Simulation summary

Crystal & System & Theory & Remark & Result \\
\hline
pristine AlN(10$\bar{1}$0) surface & reaction WF6 → WF5* + F* (dissociative adsorption), A = 0.93 nm² per surface cell & HSE06-D3(BJ)//r2SCAN+rVV10 & not checked against measurements & adsorption energy prior to reaction, negative for binding -4.01 eV \\
H-covered 3C-SiC(001) 2×1 surface & reaction CH4(g) + H* → CH3* + H2(g) (exchange with a surface group; the two bonds swap partners) at a surface Si atom, A = 1.52 nm² per surface cell & HSE06-D3(BJ)//r2SCAN+rVV10 & not checked against measurements & adsorption energy prior to reaction, negative for binding -0.14 eV; E(separated products) − E(separated reactants) 0.31 eV; reaction energy ΔE, separated reactants → adsorbed products (before desorption) 0.26 eV; E$_{des}$ of the gaseous product 0.05 eV \\
Si(100)-(2×1) surface with every surface dimer terminated by one Br per atom & etch step (*Si)2SiBr2 + Cl(g) → (*Si)SiBr2Cl + *Si• (Cl• breaking the Si-Si back bond; once the site has reacted with 1 Br2), surface area of 1.18 nm² per cell & HSE06-D3(BJ)//r2SCAN+rVV10 & not checked against measurements; includes the strain of a crowded layer; one ligand starts as a bridge to another atom; without the halogen atom's spin-orbit coupling & pre-reaction adsorption energy, negative for a bound state -0.47 eV \\
diamond(100)-(2×1), with one H on each dimer atom & etch step (*C)CH3 + H(g) → *C• + CH4(g) (H• breaking the last C-C back bond; once the site has reacted with 2 H2), 1.01 nm² cell & rev-vdW-DF2//r2SCAN+rVV10 & not checked against measurements & pre-reaction adsorption energy, negative for a bound state -0.11 eV; energy of reaction between the separated reactants and the separated products -3.92 eV; reaction energy before product desorption, relative to the separated reactants -4.07 eV; desorption energy (E$_{des}$) of the gas-phase product 0.14 eV \\
pristine TiN(100) surface & reaction GaEt3 → GaEt2* + Et* (dissociative adsorption), A = 1.16 nm² per surface cell & r2SCAN+rVV10 & not checked against measurements & adsorption energy prior to reaction, negative for binding -1.71 eV; product energy referenced to the separated reactants -0.98 eV \\
a-InGaZnO$_4$ (6.9 OH/nm²) & reaction OH* + HCOOH → O2CH* + H2O (surface group's replacement), in-plane supercell area of 1.16 nm² & RPBE//r2SCAN+rVV10 & not checked against measurements; a more strongly bound state lies off this path; one patch of a glass that a learned potential made; the gas binds more strongly elsewhere, from where a barrier would be higher & adsorption energy prior to reaction (negative values indicate binding) -0.41 eV \\
alpha-cristobalite SiO$_2$ (101) surface, single silanol coverage 4.9 /nm² & reaction Cr(CO)6 → Cr(CO)5* + CO (neutral ligand's displacement), A = 1.63 nm² per surface cell & ωB97M-V//r2SCAN+rVV10 & not checked against measurements & adsorption energy prior to reaction, negative for binding -0.55 eV; E(separated products) − E(separated reactants) 0.50 eV; reaction energy at the most stable site found, from separated reactants to separated products 0.46 eV; reaction energy ΔE, separated reactants → adsorbed products (before desorption) 0.33 eV; E$_{des}$ of the gaseous product 0.17 eV \\
GaN(0001), with three F for every four top Ga atoms & ligand transfer F* + Si(CH3)4 → CH3* + SiF(CH3)3, which hands CH3 to a top Ga atom (originally bonded to 3 N and 3 F), 1.40 nm² cell & RPBE//r2SCAN+rVV10 & not checked against measurements; the polar slab has an unscreened field & pre-reaction adsorption energy, negative for a bound state 0.38 eV; reaction energy before product desorption, relative to the separated reactants -0.22 eV \\
Ge(111), with one Br on each top Ge atom & etch step Br2(g) → Br (on a further Br) + Br (on the site's neighbour Br and a further Br), with none of the surface's bonds parted (the first reaction of Br2 near the Ge-Ge back bond of (*Ge)3GeBr), 1.25 nm² cell & RPBE//r2SCAN+rVV10 & not checked against measurements & pre-reaction adsorption energy (negative = favorable) 0.05 eV; relative energy of the product (separated reactants = 0) 2.06 eV \\
ZnF$_2$(110) + 1 ZnF$_2$ unit & ligand transfer F* + SiHCl(CH3)2 → Cl* + SiHF(CH3)2, which hands Cl to the added Zn atom (originally bonded to 5 F), surface area of 1.65 nm² per cell & ωB97M-V//r2SCAN+rVV10 & not checked against measurements & pre-reaction adsorption energy, negative for a bound state -1.04 eV; reaction energy before product desorption, relative to the separated reactants -1.54 eV; energy of reaction from isolated reactants to desorbed products, with the surface in its most stable structure found -0.80 eV \\
clean (111)A surface of InP with 2×2 reconstruction & reaction Ga(CH3)3(g) → Ga(CH3)2* + CH3* (dissociative adsorption; Ga(CH3)2 goes to the P atom and CH3 to the In atom) at two bonded surface atoms (bare In and bare P), A = 1.80 nm² per surface cell & ωB97M-V//r2SCAN+rVV10 & not checked against measurements & adsorption energy prior to reaction, negative for binding -0.85 eV; product energy referenced to the separated reactants -1.29 eV \\
hydroxylated monoclinic HfO2(-111), with 2.3 terminal OH and 2.3 bridging OH per nm² & reaction O-SiH3* + H2O → O-SiH2(OH)* + H2 (co-reactant's ligand exchange; following O-H* + SiH3(NiPr2) → O-SiH3* + HNiPr2; the grafted Si is bonded to two O of the surface), 1.31 nm² cell & RPBE//r2SCAN+rVV10 & not checked against measurements & adsorption energy prior to reaction (negative values indicate binding) -0.71 eV; net energy change from isolated reactants to isolated products -1.32 eV \\
bare Cu(110) & reaction AlMe3 → AlMe2* + Me* (dissociative adsorption), 1.08 nm² cell & RPBE//r2SCAN+rVV10 & not checked against measurements & adsorption energy prior to reaction, negative for binding 0.01 eV; product energy referenced to the separated reactants 0.01 eV \\
monoclinic ZrO$_2$($\bar{1}$11) hydroxylated to 4.5 bridging OH/nm² & reaction O-H* + Zr(OMe)4 → O-Zr(OMe)3* + MeOH (first ligand exchange), in-plane supercell area of 1.33 nm² & r2SCAN+rVV10 & not checked against measurements; includes a rearrangement of the surface & adsorption energy prior to reaction (negative values indicate binding) -4.09 eV \\
NH$_2$/NH-terminated β-Si$_3$N$_4$(10$\bar{1}$0) (4.5 NH$_2$/nm², 4.5 NH/nm²) & etch step (*N)3SiF + HCl(g) → (*N)2SiClF + *NH (HCl breaking the Si-N back bond), simulation cell of 1.32 nm² & HSE06-D3(BJ)//r2SCAN+rVV10 with a CCSD(T) cluster correction & not checked against measurements; a proton is already shared or passed in the adsorbed state & pre-reaction adsorption energy (negative = favorable) -1.22 eV \\
bixbyite In$_2$O$_3$(111) with a bridging hydroxyl coverage of 3.4 OH/nm² & reaction OH* + H2O2 → OOH* + H2O (surface group's replacement), A = 1.78 nm² per surface cell & r2SCAN+rVV10 & not checked against measurements & adsorption energy prior to reaction, negative for binding -1.52 eV; E(separated products) − E(separated reactants) -0.41 eV; reaction energy ΔE, separated reactants → adsorbed products (before desorption) -1.14 eV; E$_{des}$ of the gaseous product 0.73 eV \\
amorphous-phase Al$_2$O$_3$ with a clean, unfunctionalized surface & etch step CHF3(g) → CF2 (near the surface, with no covalent bond to it) + F (on 1 Al) + H (on 1 O) (CHF3 breaking its C-F bond), simulation cell of 1.11 nm² & RPBE//r2SCAN+rVV10 & not checked against measurements; one patch of a glass that a learned potential made & pre-reaction adsorption energy (negative = favorable) -0.11 eV; relative energy of the product (separated reactants = 0) 0.00 eV \\
HfF$_4$ surface with (100) orientation & ligand transfer F* + SiCl4 → Cl* + SiFCl3, which hands Cl to a top Hf atom (originally bonded to 6 F; already with 2 Cl in place of as many F), surface area of 1.52 nm² per cell & r2SCAN+rVV10 & not checked against measurements & pre-reaction adsorption energy, negative for a bound state -0.38 eV \\
amorphous AlOF model & ligand transfer F* + SiHCl(CH3)2 → H* + SiFCl(CH3)2, which hands H to a top Al atom (originally bonded to 4 F and 2 O), surface area of 1.39 nm² per cell & RPBE//r2SCAN+rVV10 & not checked against measurements; one site of one small amorphous model; the starting site has a lower form & pre-reaction adsorption energy, negative for a bound state 0.08 eV; energy of reaction between the separated reactants and the separated products 0.48 eV; reaction energy before product desorption, relative to the separated reactants 1.63 eV \\
β-ZrF4(100) with one added ZrF4 unit & ligand transfer F* + Si(CH3)3(NMe2) → NMe2* + SiF(CH3)3, which hands NMe2 to the added Zr atom (originally bonded to 6 F), 1.54 nm² cell & HSE06-D3(BJ)//r2SCAN+rVV10 & not checked against measurements & pre-reaction adsorption energy, negative for a bound state -1.33 eV; energy of reaction between the separated reactants and the separated products -0.20 eV; reaction energy before product desorption, relative to the separated reactants -1.16 eV; desorption energy (E$_{des}$) of the gas-phase product 0.96 eV; energy of reaction from isolated reactants to desorbed products, with the surface in its most stable structure found -0.33 eV \\
clean In$_{0.5}$Ga$_{0.5}$As(110) & etch step ClF3(g) → ClF (near the surface, with no covalent bond to it) + F (on 1 As) + F (on 1 In) (ClF3 breaking its Cl-F bond), simulation cell of 1.46 nm² & RPBE//r2SCAN+rVV10 & not checked against measurements; the alloy is an ordered stand-in & pre-reaction adsorption energy (negative = favorable) 0.06 eV \\
H-covered (000$\bar{1}$) surface of InN & reaction Mg(C5H5)2(g) + H* → MgC5H5* + C5H6(g) (exchange with a surface group; the molecule's C atom bonds to the surface group's H atom, and the rest of the molecule stays on the surface) at a surface N atom, θ_H = 0.75 ML, cell area 1.30 nm² & RPBE//r2SCAN+rVV10 & not checked against measurements & adsorption energy prior to reaction, negative for binding 0.29 eV; E(separated products) − E(separated reactants) 0.46 eV; reaction energy ΔE, separated reactants → adsorbed products (before desorption) 1.29 eV; E$_{des}$ of the gaseous product -0.83 eV \\
bare rutile SnO2(110) & reaction Hf(NMe2)4 → Hf(NMe2)3* + NMe2* (dissociative adsorption), 1.29 nm² cell & RPBE//r2SCAN+rVV10 & not checked against measurements; an electron probably moves on adsorption; charge probably enters the slab's conduction band, so it's sensitive to the k-mesh and method; sensitive to the slab's thickness; the surface has already gained unpaired spins & adsorption energy prior to reaction, negative for binding -0.70 eV \\
otherwise clean GaN(10$\bar{1}$0) with one Al atom in the nearest like top site that isn't bonded to the site & reaction NH3(g) + CH3* → NH2* + CH4(g) (exchange with a surface group; the molecule's H atom bonds to the surface group's C atom, and the rest of the molecule stays on the surface) at a surface Ga atom, neighbouring N site occupied by H, cell area 1.32 nm² & RPBE//r2SCAN+rVV10 & not checked against measurements & adsorption energy prior to reaction, negative for binding -1.36 eV; E(separated products) − E(separated reactants) -0.76 eV; reaction energy ΔE, separated reactants → adsorbed products (before desorption) -0.17 eV \\
hydroxyl-terminated hexagonal La$_2$O$_3$(0001) with a surface OH density of 10.0 nm⁻² & reaction O-TaCl4* + H2O → O-TaCl3(OH)* + HCl (co-reactant's ligand exchange; following O-H* + TaCl5 → O-TaCl4* + HCl; the grafted Ta is bonded to two O of the surface; one surface proton has also moved), A = 1.20 nm² per surface cell & RPBE//r2SCAN+rVV10 & not checked against measurements; that state lies past the path's highest saddle & adsorption energy prior to reaction, negative for binding -0.34 eV \\
Si0.5Ge0.5(100)-(2×1), with one H on each dimer atom & etch step (*Ge)(*Si)(*SiH)GeH + HCl(g) → (*Ge)(*SiH)GeHCl + *SiH (HCl breaking the Ge-Si back bond), at the Ge that starts bonded to H at 1.54, Si at 2.40, Si at 2.46 and Ge at 2.44 Å, whose 2.40 Å bond breaks, 1.22 nm² cell & HSE06-D3(BJ)//r2SCAN+rVV10 & not checked against measurements; one random arrangement of the alloy & pre-reaction adsorption energy (negative = favorable) -0.22 eV; relative energy of the product (separated reactants = 0) 0.05 eV \\
fluorinated wurtzite ZnO(10-10), with 11.9 F per nm² & ligand transfer F* + ZrCl4 → Cl* + ZrFCl3, which hands Cl to a top Zn atom (originally bonded to 4 F and 1 O), 1.34 nm² cell & r2SCAN+rVV10 & not checked against measurements; other bonds change too; the surface is metastable, as it has a lower form & pre-reaction adsorption energy, negative for a bound state -2.29 eV \\
pristine ZrN(100) surface & etch step CF4(g) → CF3 (on 2 Zr) + F (on 1 Zr) (CF4 breaking its C-F bond), surface area of 1.36 nm² per cell & r2SCAN+rVV10 & not checked against measurements; its electronic state is in doubt & pre-reaction adsorption energy, negative for a bound state -0.34 eV; energy of reaction, separated reactants to product -3.79 eV \\
(111)-oriented gold with a clean surface & etch step SF6(g) → F (on 2 Au) + SF5 (on 2 Au), where the SF5 is held only through its F, with no bond from its S to the surface (SF6 breaking its S-F bond), surface area of 1.16 nm² per cell & rev-vdW-DF2//r2SCAN+rVV10 & not checked against measurements & pre-reaction adsorption energy, negative for a bound state -0.17 eV; energy of reaction, separated reactants to product 0.13 eV \\
hydrogen-covered germanium (001) 2×1 surface & reaction AsH3(g) + H* → AsH2* + H2(g) (exchange with a surface group; the two bonds swap partners) at a surface Sn atom next to Ge, A = 2.56 nm² per surface cell & ωB97M-V//r2SCAN+rVV10 with a CCSD(T) cluster correction & not checked against measurements & adsorption energy prior to reaction, negative for binding -0.25 eV; E(separated products) − E(separated reactants) -0.64 eV; reaction energy ΔE, separated reactants → adsorbed products (before desorption) -0.72 eV; E$_{des}$ of the gaseous product 0.08 eV \\